First-principles data

Pa₂CTe₂ (C2/m, #12)
functional: HSE06
computed band gap: 0.0 eV